We ran DFT (r2SCAN) on double perovskite Sr<sub>2</sub>NdSbO<sub>6</sub>(001) surface (outermost layer 2 O, subsurface NdSb, from the bulk band edges) (remark: 4f levels left out) and found that its E<sub>vac</sub> − E<sub>CBM</sub> is 1.1 eV.
When orthorhombic Zr<sub>3</sub>WN<sub>6</sub>(010) surface (Cmc2<sub>1</sub>, no. 36) (outermost layer 2 N, subsurface N, from the bulk band edges) is calculated with hybrid DFT (HSE06), the E<sub>vac</sub> − E<sub>CBM</sub> is 4.1 eV.
We ran hybrid DFT (HSE06) on monoclinic ZrVO<sub>4</sub>(11-1) surface (P2/c, no. 13) (outermost layer O, subsurface 2 O, from the bulk band edges) and found that its E<sub>vac</sub> − E<sub>CBM</sub> is 4.2 eV.
We ran hybrid DFT (HSE06) on a triclinic As₂CdGeK(110) slab (#2) (terminated by Cd over As, from the bulk band edges) and found that its E<sub>vac</sub> − E<sub>CBM</sub> is 2.7 eV.
We ran r2SCAN+rVV10 on orthorhombic tellurium dioxide(110) surface (Pmc2<sub>1</sub>, no. 26) (outermost layer O, subsurface TeO, from the bulk band edges) and found that its E<sub>vac</sub> − E<sub>CBM</sub> is 3.7 eV.
We ran DFT (r2SCAN) on post-perovskite CaPtO<sub>3</sub>(001) surface (outermost layer CaO, subsurface O, from the bulk band edges) and found that its E<sub>vac</sub> − E<sub>CBM</sub> is 2.4 eV.
We ran r2SCAN+rVV10 on the (011) surface of BaMg2Se3 (Immm) (ending in half a plane of Ba over Se, from the bulk band edges) and found that its E<sub>vac</sub> − E<sub>CBM</sub> is 2.1 eV.
We ran hybrid DFT (HSE06) on the (001) surface of NaYO2 (C2/c) (ending in O over NaY, from the bulk band edges) and found that its E<sub>vac</sub> − E<sub>CBM</sub> is -0.4 eV.
When tetragonal Na<sub>2</sub>LiBe<sub>2</sub>F<sub>7</sub>(110) surface (P-42<sub>1</sub>m, no. 113) (outermost layer Na, subsurface 2 F, from the bulk band edges) is calculated with DFT (r2SCAN), the E<sub>vac</sub> − E<sub>CBM</sub> is 0.8 eV.
When the (001) surface of CaCuO2 (P4/mmm) (ending in half a plane of CuO2 over Ca, from the bulk band edges) is calculated with hybrid DFT (HSE06), the E<sub>vac</sub> − E<sub>CBM</sub> is 4.2 eV.
We ran hybrid DFT (HSE06) on trigonal ordered MgSe<sub>0.5</sub>S<sub>0.5</sub>(10-10) surface (P3m1, no. 156) (outermost layer MgS, subsurface MgSe, from the bulk band edges) and found that its E<sub>vac</sub> − E<sub>CBM</sub> is 2.8 eV.
We ran hybrid DFT (HSE06) on orthorhombic Mg<sub>2</sub>InPN<sub>4</sub>(230) surface (Pmn2<sub>1</sub>, no. 31) (outermost layer MgIn (out of Mg<sub>4</sub>In<sub>2</sub>P<sub>2</sub>N<sub>4</sub>), subsurface N, N, Mg<sub>3</sub>InP<sub>2</sub>N<sub>4</sub> (out of Mg<sub>4</sub>In<sub>2</sub>P<sub>2</sub>N<sub>4</sub>) and N, from the bulk band edges) and found that its E<sub>vac</sub> − E<sub>CBM</sub> is 1.8 eV.
We ran hybrid DFT (HSE06) on the (001) surface of AgPdGaO4 (Imma) (ending in half a plane of Ag over 2 O, from the bulk band edges) and found that its E<sub>vac</sub> − E<sub>CBM</sub> is 4.8 eV.
When hexagonal Sr<sub>4</sub>Nb<sub>2</sub>O<sub>9</sub>(10-10) surface (P6<sub>3</sub>/m, no. 176) (outermost layer 2 Sr (out of Sr<sub>2</sub>Nb<sub>2</sub>), subsurface 2 O, O, O, 2 Nb (out of Sr<sub>2</sub>Nb<sub>2</sub>) and 2 O, from the bulk band edges) is calculated with DFT (r2SCAN), the E<sub>vac</sub> − E<sub>CBM</sub> is -0.1 eV.
We ran DFT (r2SCAN) on the (102) surface of Gd3BiO7 (P-1) (ending in 3 O over 3 O and O, from the bulk band edges) and found that its E<sub>vac</sub> − E<sub>CBM</sub> is 4.6 eV.
When rhombohedral ordered CdSe<sub>0.25</sub>S<sub>0.75</sub>(10-116) surface (R3m, no. 160) (outermost layer Cd<sub>4</sub>SeS<sub>3</sub>, subsurface Cd<sub>4</sub>SeS<sub>3</sub>, from the bulk band edges) is calculated with hybrid DFT (HSE06), the E<sub>vac</sub> − E<sub>CBM</sub> is 4.6 eV.
When tetragonal ordered MgSn<sub>0.5</sub>Si<sub>0.5</sub>P<sub>2</sub>(101) surface (I-4, no. 82) (outermost layer a half layer of P, subsurface Mg, P and Sn, from the bulk band edges) is calculated with DFT (r2SCAN), the E<sub>vac</sub> − E<sub>CBM</sub> is 3.1 eV.
We ran DFT (r2SCAN) on the (110) surface of AgMg2InS4 (I-42m) (ending in Mg2S2 over AgInS2, from the bulk band edges) and found that its E<sub>vac</sub> − E<sub>CBM</sub> is 4.1 eV.
When monoclinic CuInSeS(110) surface (Cc, no. 9) (outermost layer Cu, subsurface S, from the bulk band edges) is calculated with DFT (r2SCAN), the E<sub>vac</sub> − E<sub>CBM</sub> is 5.0 eV.
When orthorhombic ZnCoPdO<sub>4</sub>(011) surface (Imma, no. 74) (outermost layer a half layer of Pd, subsurface Zn, from the bulk band edges) is calculated with hybrid DFT (HSE06), the E<sub>vac</sub> − E<sub>CBM</sub> is 4.1 eV.
We ran r2SCAN+rVV10 on triclinic BaCu<sub>2</sub>SnSeS<sub>3</sub>(010) surface (P1, no. 1) (outermost layer a half layer of Ba, subsurface S, from the bulk band edges) and found that its E<sub>vac</sub> − E<sub>CBM</sub> is 2.4 eV.
When monoclinic SnSi<sub>2</sub>O<sub>6</sub>(11-1) surface (C2/c, no. 15) (outermost layer O, subsurface Si, from the bulk band edges) is calculated with DFT (r2SCAN), the E<sub>vac</sub> − E<sub>CBM</sub> is 4.7 eV.
We ran DFT (r2SCAN) on cubic tin tungstate(110) surface (outermost layer SnO, subsurface O, from the bulk band edges) and found that its E<sub>vac</sub> − E<sub>CBM</sub> is 2.8 eV.
When rhombohedral BaAl<sub>2</sub>Sb<sub>2</sub>O<sub>7</sub>(0001) surface (R32, no. 155) (outermost layer a half layer of Ba, subsurface 3 O, from the bulk band edges) is calculated with DFT (r2SCAN), the E<sub>vac</sub> − E<sub>CBM</sub> is 1.1 eV.
We ran hybrid DFT (HSE06) on orthorhombic CoPdPt<sub>2</sub>O<sub>6</sub>(021) surface (Cmmm, no. 65) (outermost layer 2 O, subsurface O, from the bulk band edges) and found that its E<sub>vac</sub> − E<sub>CBM</sub> is 4.6 eV.
When monoclinic sodium disilicate(10-2) surface (P2<sub>1</sub>/c, no. 14) (outermost layer Na, subsurface 2 O, from the bulk band edges) is calculated with DFT (r2SCAN), the E<sub>vac</sub> − E<sub>CBM</sub> is 1.4 eV.
We ran hybrid DFT (HSE06) on a (100) slab of monoclinic MgAlO(PO<sub>4</sub>) (P2<sub>1</sub>/c, no. 14) (outermost layer Mg, subsurface O, from the bulk band edges) and found that its E<sub>vac</sub> − E<sub>CBM</sub> is 2.6 eV.
We ran r2SCAN+rVV10 on rhombohedral magnesium selenide(01-12) surface (R3m, no. 160) (outermost layer a half layer of Mg, subsurface Se and Se, from the bulk band edges) and found that its E<sub>vac</sub> − E<sub>CBM</sub> is 3.4 eV.
We ran hybrid DFT (HSE06) on monoclinic sodium aluminum hexahydride(001) surface (P2<sub>1</sub>/c, no. 14) (outermost layer H, subsurface 2 Na, from the bulk band edges) and found that its E<sub>vac</sub> − E<sub>CBM</sub> is 1.0 eV.
We ran DFT (r2SCAN) on orthorhombic Ag<sub>2</sub>SiS<sub>3</sub>(110) surface (Cmc2<sub>1</sub>, no. 36) (outermost layer 2 S, subsurface Si, from the bulk band edges) and found that its E<sub>vac</sub> − E<sub>CBM</sub> is 4.2 eV.
When tetragonal ordered CaTe<sub>0.2</sub>Se<sub>0.8</sub>(110) surface (I4/m, no. 87) (outermost layer a half layer of CaTe, subsurface CaSe, from the bulk band edges) is calculated with hybrid DFT (HSE06), the E<sub>vac</sub> − E<sub>CBM</sub> is 2.6 eV.
We ran DFT (r2SCAN) on tetragonal BaGd<sub>2</sub>PdO<sub>5</sub>(001) surface (P4/mbm, no. 127) (outermost layer a half layer of O, subsurface BaPd, from the bulk band edges) and found that its E<sub>vac</sub> − E<sub>CBM</sub> is 3.1 eV.